Simulation summary

r2SCAN predicts that Nb on Zr's site next to Y on Zr's site in monoclinic ZrO2 (P21/c) (charge 0, atom: Y with 7 O at 2.16 to 2.33 Å, part of the defect) has a Bader charge of Y (ground state) of 2.23 e.
r2SCAN predicts that (111) cleavage with Y replacing Ir atoms at the fracture plane in Ir (Fm3̄m) (yttrium sheet concentration 3.91/nm², equivalent to 1 in every 4 primitive planar cells, neutral supercell, split at an interlayer distance of 2.22 Å and then relaxed, Y on the exposed face) has a Bader charge of Y of 1.74 e, a shortest Y-Ir distance of 2.854 Å and a height of Y above the outermost host atom of 0.87 Å.
r2SCAN predicts that the point defect Y_Os in Os (P6₃/mmc) has a Bader charge of Y of 1.51 e, a magnetic moment of Y of 0 μB, a relaxation volume of 8.8 Å³ and a shortest Y-Os distance of 2.77 Å.
r2SCAN predicts that an extra Y atom in amorphous TaB2 (relaxed from the largest voids, mean over sites) (remark: a learned potential made the glass) has a Bader charge of Y (at rest) of 1.63 e, a Bader volume of Y (at rest) of 12.5 Å³, a magnetic moment of Y (at rest) of 0 μB and a distance from Y to its nearest atom (at rest) of 2.42 Å.
r2SCAN gives the point defect Y_Ti in Ti₃SiC₂ (P6₃/mmc) (most stable of the symmetry-inequivalent sites) a Bader charge of Y of 1.64 e, a magnetic moment of Y of 0 μB, a relaxation volume of 12.4 Å³, a shortest Y-C distance of 2.36 Å and a shortest Y-Si distance of 2.85 Å.
r2SCAN predicts that C_Al-Y_Al in sapphire (Al₂O₃) (charge -1, atom: Y with 7 O at 1.97 to 2.88 Å, part of the defect) has a Bader charge of Y (ground state) of 2.19 e.
r2SCAN predicts that the point defect Y_Sc in ScAl (Pm3̄m) has a Bader charge of Y of 1.24 e, a magnetic moment of Y of 0 μB, a relaxation volume of 8.5 Å³, a shortest Y-Al distance of 3.01 Å and a shortest Y-Sc distance of 3.37 Å.